We ran PET-OMat-S+D3(BJ) (machine-learned potential) on Sr2CaGa3Sn3H3 [R3] and found that its shear modulus (Hill average) is 31.52 GPa, its Young's modulus (Hill average) is 76.82 GPa, its elastic constant C11 is 108.5 GPa, its elastic constant C12 is 30.13 GPa, its elastic constant C13 is 25.13 GPa and its elastic constant C33 is 54.97 GPa. We ran DFT (PBEsol) on Sc2GaN3 [P-3m1] (on the lattice of Sc2AlN3) and found that its shear modulus (Hill average) is 138.9 GPa, its Young's modulus (Hill average) is 351.7 GPa, its elastic constant C11 is 477.8 GPa, its elastic constant C12 is 157.3 GPa and its elastic constant C13 is 126.8 GPa. We ran DFT-LDA on cubic strontium hafnate and found that its shear modulus (Hill average) is 109.4 GPa, its Young's modulus (Hill average) is 274.8 GPa, its elastic constant C11 is 405.2 GPa, its elastic constant C12 is 79.29 GPa and its elastic constant C44 is 83.34 GPa. In experiments on SrHfO3 (orthorhombic perovskite, Pnma), the shear modulus is 87.9 GPa (ceramic, 298 K, 91% dense, ultrasonic pulse-echo) and the Young's modulus is 220 GPa (ceramic, 298 K, 91% dense, ultrasonic pulse-echo). We ran MACE-MPA-0 (machine-learned potential) on PtIrGeSi [Pmn2_1] and found that its shear modulus (Hill average) is 73.03 GPa and its Young's modulus (Hill average) is 194.4 GPa. We ran SevenNet-l3i5 (machine-learned potential) on the magnesium cadmium cobalt telluride Mg3CdCo2Te6 [Pm] and found that its shear modulus (Hill average) is 8.58 GPa, its Young's modulus (Hill average) is 23.71 GPa, its Poisson's ratio (Hill average) is 0.382, its longitudinal speed of sound in a polycrystal is 3.047 km/s, its transverse speed of sound in a polycrystal is 1.331 km/s and its elastic Debye temperature is 143.2 K. When ZrNbC2 [P4/mmm] is calculated with PET-MAD-S 1.6 (machine-learned potential), the shear modulus (Hill average) is 169.4 GPa, the Young's modulus (Hill average) is 414.2 GPa, the elastic constant C11 is 466.1 GPa, the elastic constant C12 is 181.4 GPa, the elastic constant C13 is 96.23 GPa and the elastic constant C33 is 555.9 GPa. Experimentally, Zr0.5Nb0.5C (alloy, Fm-3m) has a Young's modulus of 451 GPa (before irradiation). We ran DFT (PBEsol) on 2H-germanium (remark: doubtful) and found that its shear modulus (Hill average) is 47.41 GPa, its Young's modulus (Hill average) is 115.3 GPa, its elastic constant C11 is 141.9 GPa, its elastic constant C12 is 39.99 GPa, its elastic constant C13 is 23.83 GPa and its elastic constant C33 is 149.7 GPa. Experiment gives Ge (Fd-3m) a shear modulus of 52 GPa (300 K) and a Young's modulus of 128 GPa. When the Ta-Nb-Ru-Pt compound TaNbRu5Pt [Pmm2] is calculated with PET-OMat-S (machine-learned potential), the shear modulus (Hill average) is 126.6 GPa and the Young's modulus (Hill average) is 326.0 GPa. We ran PET-OMat-S (machine-learned potential) on Ni [I4/mmm] and found that its shear modulus (Hill average) is 93.34 GPa, its Young's modulus (Hill average) is 243.4 GPa, its Poisson's ratio (Hill average) is 0.304, its longitudinal speed of sound in a polycrystal is 6.051 km/s, its transverse speed of sound in a polycrystal is 3.211 km/s and its elastic Debye temperature is 483.8 K. Experimentally, Ni (Fm-3m) has a shear modulus of 78 GPa (approximate value), a Young's modulus of 207 GPa (bulk), a transverse speed of sound of 3 km/s (isotropic) and a Debye temperature of 375 K (coarse-grained). Experimentally, Ni (fcc, Fm-3m) has a longitudinal speed of sound of 5810 m/s (293 K). Experimentally, Ni (phase not stated) has a Poisson's ratio of 0.31 (298 K, typical handbook value, wrought metal). We ran PET-OMat-S (machine-learned potential) on ordered GeSe0.25S0.75 [Pm-3m] and found that its shear modulus (Hill average) is 33.22 GPa, its Young's modulus (Hill average) is 83.22 GPa, its elastic constant C11 is 147.5 GPa, its elastic constant C12 is 10.27 GPa, its elastic constant C44 is 19.48 GPa and its Poisson's ratio (Hill average) is 0.252. When CuAu-ordered In0.5Ga0.5Sb is calculated with DFT (PBEsol) (remark: doubtful), the shear modulus (Hill average) is 22.54 GPa, the Young's modulus (Hill average) is 58.26 GPa, the elastic constant C11 is 76.85 GPa, the elastic constant C12 is 27.33 GPa, the elastic constant C13 is 35.47 GPa and the elastic constant C33 is 70.40 GPa. When the hafnium vanadium aluminum carbide HfVAlC [P-6m2] (P3m1 atomic arrangement with 0% mixed pairs) is calculated with MACE-MPA-0 (machine-learned potential), the shear modulus (Hill average) is 100.3 GPa, the Young's modulus (Hill average) is 248.7 GPa, the highest zone-centre vibration of the computed cell is 540.9 cm⁻¹ and the energy relative to the P-3m1 order with 0% unlike pairs is -8.566 meV/atom. We ran PET-OMat-S (machine-learned potential) on HgZnSTe [R3m] and found that its shear modulus (Hill average) is 16.97 GPa, its Young's modulus (Hill average) is 45.06 GPa, its elastic constant C11 is 65.07 GPa, its elastic constant C12 is 28.88 GPa, its elastic constant C13 is 29.76 GPa and its elastic constant C33 is 88.60 GPa. When gadolinium oxide [P-4m2] is calculated with r2SCAN meta-GGA, the shear modulus (Hill average) is 46.76 GPa, the Young's modulus (Hill average) is 123.1 GPa, the elastic constant C11 is 190.7 GPa, the elastic constant C12 is 95.29 GPa, the elastic constant C13 is 57.39 GPa and the elastic constant C33 is 202.0 GPa. Experiment gives Gd2O3 (monoclinic, C2/m) a shear modulus of 58 GPa (polycrystal, 293 K, zero porosity, read from graph). Experiment gives Gd2O3 (phase not stated) a Young's modulus of 124 GPa (ceramic, containing about 2% Tb, sintered at 1500 C). We ran PET-OMat-S (machine-learned potential) on the Co-Pt-Ni compound Co2PtNi [Pmmm] and found that its shear modulus (Hill average) is 94.86 GPa, its Young's modulus (Hill average) is 241.8 GPa, its Poisson's ratio (Hill average) is 0.275, its longitudinal speed of sound in a polycrystal is 4.916 km/s, its transverse speed of sound in a polycrystal is 2.740 km/s and its elastic Debye temperature is 394.4 K. When InGaP2 [P-4m2] (on the lattice of InGaAs2) is calculated with DFT (PBEsol), the shear modulus (Hill average) is 36.32 GPa, the Young's modulus (Hill average) is 84.45 GPa, the elastic constant C11 is 94.08 GPa, the elastic constant C12 is 6.04 GPa and the elastic constant C13 is 23.88 GPa. We ran WC on ordered Mg0.5Zn0.5O [Pmc2_1] and found that its shear modulus (Hill average) is 39.09 GPa, its Young's modulus (Hill average) is 107.1 GPa, its Poisson's ratio (Hill average) is 0.370, its longitudinal speed of sound in a polycrystal is 6.693 km/s and its transverse speed of sound in a polycrystal is 3.043 km/s. When Hg4SSe2Te [P3m1] is calculated with r2SCAN meta-GGA, the shear modulus (Hill average) is 13.21 GPa, the Young's modulus (Hill average) is 36.32 GPa, the elastic constant C11 is 65.72 GPa, the elastic constant C12 is 41.92 GPa, the elastic constant C13 is 34.39 GPa and the elastic constant C33 is 80.49 GPa. When gallium arsenide [P6_3mc] (lattice fixed to that of InAs) is calculated with GFN1-xTB (tight binding), the shear modulus (Hill average) is 22.94 GPa, the Young's modulus (Hill average) is 53.02 GPa, the elastic constant C11 is 58.12 GPa, the elastic constant C12 is 12.04 GPa, the elastic constant C13 is 6.99 GPa and the elastic constant C33 is 62.57 GPa. When unstrained GaAs (F-43m) is measured, the shear modulus is 47 GPa (polycrystal, 298 K) and the Young's modulus is 117 GPa. We ran MACE-MPA-0 (machine-learned potential) on the Co-Ag-Ga compound Co3Ag3Ga2 [Pmmm] and found that its shear modulus (Hill average) is 36.93 GPa and its Young's modulus (Hill average) is 97.70 GPa. When Ga6N5P [P3m1] is calculated with PET-OMat-S (machine-learned potential), the shear modulus (Hill average) is 81.93 GPa, the Young's modulus (Hill average) is 204.4 GPa, the elastic constant C11 is 241.0 GPa, the elastic constant C12 is 81.38 GPa, the elastic constant C13 is 69.18 GPa and the elastic constant C33 is 297.2 GPa. When wurtzite cadmium sulfide [P6_3mc] is calculated with MACE-MPA-0 (machine-learned potential), the shear modulus (Hill average) is 14.73 GPa, the Young's modulus (Hill average) is 40.31 GPa, the elastic constant C11 is 70.68 GPa, the elastic constant C12 is 44.97 GPa, the elastic constant C13 is 35.34 GPa and the elastic constant C33 is 87.75 GPa. When it is measured, the shear modulus is 15 GPa (hexagonal, 293 K, polycrystal average from single-crystal data), the Young's modulus is 45 GPa, the C11 is 81 GPa (hexagonal, single crystal), the C12 is 52.08 GPa (hexagonal, single crystal, 298 K), the C13 is 48 GPa (greenockite, single crystal) and the C33 is 93.9 GPa (hexagonal (6mm), single crystal). When the W-Ga compound WGa2 [P6_3/mmc] is calculated with MACE-MPA-0 (machine-learned potential), the shear modulus (Hill average) is 30.94 GPa, the Young's modulus (Hill average) is 86.17 GPa, the elastic constant C11 is 140.7 GPa, the elastic constant C12 is 120.5 GPa, the elastic constant C13 is 126.7 GPa and the elastic constant C33 is 202.1 GPa. When ordered NiGe0.25Si0.75 [Pm] is calculated with SevenNet-0 (machine-learned potential), the shear modulus (Hill average) is 35.51 GPa and the Young's modulus (Hill average) is 99.05 GPa.